Calculated properties

V$_{2}$NiO$_{5}$ in C2/c, no. 15 was studied in r2SCAN+U, where its bulk modulus B$_{0}$ equals 145 GPa.
Co2NiGa4 in I4/mmm was studied in DFT (r2SCAN), where its bulk modulus B$_{0}$ equals 154 GPa.
La2Mn3ZnGe4 in P-4m2 was studied in DFT (r2SCAN), where its bulk modulus B$_{0}$ equals 80 GPa.
Within DFT (r2SCAN), Mn$_{7}$VC in P4/mmm, no. 123 is found to have a bulk modulus B$_{0}$ of 106 GPa.
SnCa$_{2}$S$_{4}$ in C2/m, no. 12 was studied in r2SCAN+rVV10, where its bulk modulus B$_{0}$ equals 49 GPa.
WTi$_{5}$B$_{9}$ in Cmcm, no. 63 was studied in DFT (r2SCAN), where its bulk modulus B$_{0}$ equals 265 GPa.
Within DFT (r2SCAN), RuReO4 in Pnc2 is found to have a bulk modulus B$_{0}$ of 249 GPa.
Z phase (NbCrN) was studied in DFT (r2SCAN), where its bulk modulus B$_{0}$ equals 227 GPa.
NiK$_{2}$O$_{3}$ in C2/c, no. 15 was studied in DFT (r2SCAN), where its bulk modulus B$_{0}$ equals 60 GPa.
Within r2SCAN+U, MoTaO$_{5}$ in C2/c, no. 15 is found to have a bulk modulus B$_{0}$ of 206 GPa.
V$_{5}$Mg$_{12}$CaO$_{18}$ in Cm, no. 8 was studied in r2SCAN+U, where its bulk modulus B$_{0}$ equals 167 GPa.
Within DFT (r2SCAN), GaMn$_{4}$V$_{2}$Nb in I4/mmm, no. 139 is found to have a bulk modulus B$_{0}$ of 113 GPa.
Within DFT (r2SCAN), AlMn$_{5}$Ti$_{3}$ in C2/m, no. 12 is found to have a bulk modulus B$_{0}$ of 62 GPa.
PtY$_{2}$As$_{2}$ in R$\bar{3}$m, no. 166 was studied in DFT (r2SCAN), where its bulk modulus B$_{0}$ equals 103 GPa.
Al$_{2}$MnGe$_{2}$ in P$\bar{3}$m1, no. 164 was studied in DFT (r2SCAN), where its bulk modulus B$_{0}$ equals 71 GPa.
Within DFT (r2SCAN), MoCrSi in Pnma is found to have a bulk modulus B$_{0}$ of 188 GPa.